Simulation summary

SrS5O16 [P1] / a learned potential, on a structure that the potential relaxed and DFT didn't / V_MLIP (MLIP-relaxed geometry, not DFT-relaxed): 14.57 Å3/atom / ΔEf with both energy and relaxation from an ML potential instead of DFT: -1.584 eV/atom / ML-potential decomposition energy (negative if stable, structure relaxed by the potential and not by DFT): 31 meV per atom
Nb₃As₂TeSe₄ [#121] / a learned potential, on a structure that the potential relaxed and DFT didn't / V_MLIP (MLIP-relaxed geometry, not DFT-relaxed): 19.34 Å3/atom / ΔEf with both energy and relaxation from an ML potential instead of DFT: -0.730 eV/atom / ML-potential decomposition energy (negative if stable, structure relaxed by the potential and not by DFT): 49 meV per atom
potassium platinum germanide (KPt₄Ge) [#187] / a learned potential, on a structure that the potential relaxed and DFT didn't / V_MLIP (MLIP-relaxed geometry, not DFT-relaxed): 18.42 Å3/atom / ΔEf with both energy and relaxation from an ML potential instead of DFT: -0.183 eV/atom / ML-potential decomposition energy (negative if stable, structure relaxed by the potential and not by DFT): 76 meV per atom
K₅Zn₃Sb₃Cl₂ [#8] / a learned potential, on a structure that the potential relaxed and DFT didn't / V_MLIP (MLIP-relaxed geometry, not DFT-relaxed): 35.60 Å3/atom / ΔEf with both energy and relaxation from an ML potential instead of DFT: -0.935 eV/atom / ML-potential decomposition energy (negative if stable, structure relaxed by the potential and not by DFT): 96 meV per atom